Simulation summary

[HSE06 hybrid DFT] magnesium indium selenide (MgIn2Se4) in R-3m, No. 166: formation energy = -0.89 eV per atom